Computed values

The complex formed by a substitutional O dopant and a substitutional O dopant in diamond (C) (charge +1, spin 1/2, about Cs symmetry, nucleus: C with 3 C at 1.47 to 1.49 Å, with the most spin) was studied in hybrid DFT (HSE06), where its ¹³C Fermi contact term a equals 173 MHz, its dipolar part of the ¹³C hyperfine interaction, (A∥ − A_iso)/2 equals 76.6 MHz, its N↑ − N↓ in the atom's Voronoi cell equals 0.650 electrons, its s-projected spin magnetization within the atom's PAW sphere equals 0.038 electrons and its p contribution to the site's PAW-sphere spin magnetisation equals 0.419 electrons. Within DD-PBE0 on HSE06 geometries, the complex formed by As on the Si site and Cl on the C site in 4H-SiC (4H polytype, charge -1, spin 1/2, on the hexagonal site of C and the hexagonal site of Si, about C1 symmetry, nucleus: C with 4 Si at 1.84 to 1.89 Å, 1.84 Å from the atom with the most spin) is found to have a ¹³C Fermi contact term a of 27.1 MHz, a dipolar part of the ¹³C hyperfine interaction, (A∥ − A_iso)/2 of 2.33 MHz and a N↑ − N↓ in the atom's Voronoi cell of 0.032 electrons. The complex formed by C on the O site and Ga on the Zr site in monoclinic ZrO2 (charge 0, spin 1/2, on the O site with 3 Zr at a mean 2.09 Å, about C1 symmetry, nucleus: C with 1 O at 1.43 Å, 1 Ga at 1.92 Å and 2 Zr at 2.21 to 2.76 Å, part of the defect and with the most spin) was studied in r²SCAN on HSE06 geometries (remark: this charge is never the stable one; in a test radical the isotropic part was over 25% off the all-electron value), where its ¹³C Fermi contact term a equals 170 MHz and its dipolar part of the ¹³C hyperfine interaction, (A∥ − A_iso)/2 equals 68.9 MHz.